Computed values

| Formula | Space group | System | Method | Remark | net magnetic moment μ [Bohr magnetons per atom] |
|---|---|---|---|---|---|
| FeCl3 (ferric chloride) | - | atomically thin sheet | HSE03 | not the ground state | 1.2 |
| FeB | - | (001) film, about 7 Å thick, with Ga for the outermost B | PBE | - | 0.7 |
| rhombohedral FePd (iron palladium) | R-3m | (11-20) facet, 8.1 Å film | LDA | - | 1.7 |
| hcp cobalt(0001) surface | P6_3/mmc | 6.0 Å film | PBE | - | 1.7 |
| MnAlGe | - | (100) film, about 10 Å thick | vdW-DF2 | - | 0.8 |
| cubic CsTlAgTiF6 | F-43m | - | r²SCAN | - | 0.1 |
| rhombohedral Ru2RhCo2(11-20) surface | R3m | 5.2 Å film | r²SCAN | - | 1.0 |
| orthorhombic FeCoPt2(110) surface | Pmmm | 6.5 Å film | PBEsol | - | 1.4 |
| MnFeCo | Fmm2 | (100) surface, 4.1 Å film | PBEsol | doubtful | 2.2 |
| ilmenite-type nickel titanate(0001) surface | - | 9.2 Å film | PBEsol+U | - | 0.4 |
| orthorhombic TaTiO4(010) surface | Cmmm | 10.2 Å film | vdW-DF-C09 | - | 0.1 |
| CuO (cupric oxide) | - | (101) thin film, about 8 Å thick, with Se for the outermost O | PBE+U | - | 0.1 |